Calculated properties

Q: What does r2SCAN give for Cu₂Rh₂Ni₇ (space group P1̄, triclinic)?
A: The magnetization is 0.64 T and the P(E_F) is -67 %.

Q: What does r²SCAN+rVV10 give for RbMnTe2 (space group I-4m2)?
A: The magnetization is 0.34 T and the P(E_F) is 100 %.

Q: What does r²SCAN+U+rVV10 give for Sn₅MnCl₁₂ (space group C2/m, monoclinic)?
A: The magnetization is 0.11 T.

Q: What does r2SCAN give for Pd₂CoFe (space group Cm, monoclinic)?
A: The magnetization is 1.26 T and the P(E_F) is -50 %.

Task: estimate the r²SCAN+U result for AgPuSnCl6 (space group P-31c).
Answer: magnetization 0.22 T

Task: estimate the r2SCAN result for Yb5Sn3 (space group I4/mcm).
Answer: magnetization 0.006 T and P(E_F) -87 %

Q: What does r2SCAN give for Sr4ZnIn2 (space group R-3m)?
A: The magnetization is 0.062 T and the P(E_F) is -22 %.

Task: estimate the r2SCAN result for GaZnGd (space group P6₃/mmc, hexagonal).
Answer: magnetization 1.41 T and P(E_F) -1 %

Q: What does r2SCAN give for Nb3Cr8Al (space group P3m1)?
A: The magnetization is 0.006 T and the P(E_F) is -4 %.

Q: What does r²SCAN+rVV10 give for HfKH₂Cl₈ (space group P1̄, triclinic)?
A: The magnetization is 0.037 T.

Task: estimate the r2SCAN result for IrYRa₂O₆ (space group Fm3̄m, cubic).
Answer: magnetization 0.16 T and P(E_F) -100 %

Task: estimate the r2SCAN result for AuV₆Si (space group Pm3̄, cubic).
Answer: magnetization 0.35 T and P(E_F) -2 %